First-principles data

When the (110) facet of Al2CuRu in P4/mmm (slab thickness = 4.3 Å) is calculated with GGA-PBEsol, the density of states within about 0.2 eV of the Fermi level is 0.633 states/eV per atom.

We ran LDA on Rh in Fm-3m and found that its density of states within about 0.2 eV of the Fermi level is 1.262 states/eV per atom and its mean Fermi velocity is 6.242 10⁵ m/s.

We ran LDA on a sheet of ZrTe2 in P-3m1 (2 layers) and found that its density of states within about 0.2 eV of the Fermi level is 0.322 states/eV per atom.

When the (010) surface of TiGeSi in C2/c (12.5 Å film) is calculated with GGA-PBE, the density of states within about 0.2 eV of the Fermi level is 0.506 states/eV per atom.

We ran r²SCAN on FeSi-type chromium monosilicide and found that its density of states within about 0.2 eV of the Fermi level is 0.960 states/eV per atom.

When the (11-20) facet of CMoTi in P3m1 (slab thickness = 4.5 Å) is calculated with GGA-PBEsol, the density of states within about 0.2 eV of the Fermi level is 0.826 states/eV per atom.

When the (111) facet of CaSr3 in Pm-3m (slab thickness = 6.8 Å) is calculated with GGA-PBE (remark: doubtful), the density of states within about 0.2 eV of the Fermi level is 1.246 states/eV per atom.

When the (110) facet of BC8 elemental tin (H-terminated 11.2 Å slab) is calculated with GGA-PBE, the density of states within about 0.2 eV of the Fermi level is 0.069 states/eV per atom.

We ran vdW-DF-C09 on the (111) surface of L12 Ni3Fe in Pm-3m (8.2 Å film) and found that its density of states within about 0.2 eV of the Fermi level is 0.868 states/eV per atom, its spin polarisation near the Fermi level is -67.70 % and its largest spin moment on one atom is 2.902 μB.

We ran RPBE on the (11-20) facet of FeNi in P-6m2 (slab thickness = 4.9 Å) and found that its density of states within about 0.2 eV of the Fermi level is 0.959 states/eV per atom, its spin polarisation near the Fermi level is -62.94 % and its largest spin moment on one atom is 3.091 μB.

When the (11-20) facet of AsBiNi2 in P-6m2 (slab thickness = 7.6 Å) is calculated with LDA, the density of states within about 0.2 eV of the Fermi level is 0.631 states/eV per atom.

We ran GGA-PBE on a (010) film of NiSi (about 8 Å thick) and found that its density of states within about 0.2 eV of the Fermi level is 0.295 states/eV per atom.